Computed values

| crystal | symmetry | case | method | result |
|---|---|---|---|---|
| perovskite cadmium metastannate | - | Ta at the Sn position, 25% Ta | r2SCAN | unit-cell parameter a 5.618 Å; unit-cell edge length b 7.953 Å; lattice parameter c 5.507 Å; average of the 6 shortest interatomic distances from the doping site 2.007 Å; relative variation of the volume per atom 1.516 % |
| ordered Mg0.25Hg0.75Se | P-43m | Br at the Se position, 1 in 16 | r2SCAN | unit-cell parameter a 6.172 Å; average of the 4 shortest interatomic distances from the doping site 3.012 Å; relative variation of the volume per atom 2.170 % |
| ordered Sb2Se0.5Te2.5 | - | nanosheet | PBEsol | unit-cell parameter a 4.197 Å; unit-cell edge length b 7.265 Å; out-of-plane distance between the outermost atoms 7.345 Å |
| černýite (copper cadmium tin sulfide) | - | As at the Cd position, 1 in 4 | r2SCAN | unit-cell parameter a 5.647 Å; lattice parameter c 10.70 Å; average of the 4 shortest interatomic distances from the doping site 2.509 Å; relative variation of the volume per atom 0.519 % |
| IrBaO2 | Cmcm | - | r2SCAN | unit-cell parameter a 5.688 Å; unit-cell edge length b 9.409 Å; lattice parameter c 5.156 Å; ρ_calc 8.704 g cm⁻³; mean nearest-neighbor separation 2.205 Å; average bond length from O to its 2 closest atoms 2.029 Å |
| Fe3VZr2 | R-3m | Pt at the Fe position, 1 in 12 | PBEsol | unit-cell parameter a 5.066 Å; lattice parameter c 11.48 Å; average of the 12 shortest interatomic distances from the doping site 2.733 Å; relative variation of the volume per atom 1.558 % |
| Tl2CoGeO6 | R3 | Sn at the Tl position (site 2 of 2), 1 in 8 | r2SCAN | unit-cell parameter a 5.394 Å; lattice parameter c 13.59 Å; average of the 3 shortest interatomic distances from the doping site 2.061 Å; relative variation of the volume per atom 0.381 % |
| Zr2HfS4Se2 | P3m1 | - | r2SCAN+D3(BJ) | unit-cell parameter a 3.700 Å; lattice parameter c 17.89 Å |
| GaAgAu5 | P4/mmm | Li at the Ga position, 1 in 4 | r2SCAN | unit-cell parameter a 4.134 Å; lattice parameter c 7.293 Å; average of the 8 shortest interatomic distances from the doping site 2.562 Å; relative variation of the volume per atom -1.107 % |
| Al6Mn | Cmcm | In at the Al position (site 1 of 3), 1 in 24 | r2SCAN | unit-cell parameter a 7.515 Å; unit-cell edge length b 6.413 Å; lattice parameter c 8.851 Å; average of the 11 shortest interatomic distances from the doping site 2.827 Å; relative variation of the volume per atom 1.936 % |
| CsBrF2 | P63/mmc | - | HSE06 | unit-cell parameter a 4.902 Å; lattice parameter c 12.38 Å; ρ_calc 3.233 g cm⁻³; mean nearest-neighbor separation 2.232 Å; mean nearest-neighbor distance dNN(F) 1.959 Å |
| In2ScNaCl6 | R3 | Cd at the In position (site 2 of 2), 1 in 8 | r2SCAN | unit-cell parameter a 7.312 Å; lattice parameter c 17.66 Å; average of the 6 shortest interatomic distances from the doping site 3.052 Å; relative variation of the volume per atom -0.553 % |